Computed values

InGaZnO$_{4}$ in the amorphous phase, Ga atom (bonded to 4 O; 3.83 Å from the defect) at interstitial H (charge -1; as H on metal; nearest metals Ga at 1.8 Å, In at 2.0 Å, Ga at 2.9 Å, In at 2.9 Å and In at 3.0 Å) | LAK on r2SCAN geometries (remark: such values missed their lab check; a learned potential made the glass; usually not the lowest form at this charge) | gallium-71 quadrupolar coupling C_Q 13.8 MHz